gold tin bismuth antimonide (Au$_{3}$Sn$_{3}$Bi$_{2}$Sb) (space group P1, No. 1)
functional: DFT-r2SCAN
mean bond length at the Bi site for 4-fold coordination: 2.960 angstrom

Sc3FeGa3Sn2 (space group P-62m)
functional: PET-OMat-S (machine-learned potential)
incompressibility: 74 GPa

Mg-Pd-Ga compound MgPd$_{2}$Ga (space group Fm$\bar{3}$m, No. 225)
functional: DFT-r2SCAN
calculated bandgap: 0.00 eV

TaMoS$_{3}$Se (space group P3m1, No. 156), neutral molybdenum vacancy defect (VMo) (next to 3 S and 3 Se), 36-atom cell, μ$_{i}$ = μ$_{i}$(pure element)
functional: r2SCAN+rVV10
defect formation energy: 5.95 eV